DFT results

compound & symmetry & theory & result \\
\hline
C4H3BF2LiNO4 & Pnma, orthorhombic & r2SCAN+rVV10 & hole mass (along b) 1.6 m_e \\
C10H6O2S2 & P21/c, monoclinic & r2SCAN+rVV10 & hole mass (along b) 1.6 m_e; hole mass (at 7° from the normal to the ab plane) 7.3 m_e; hole mass (at 7° from a) 21 m_e \\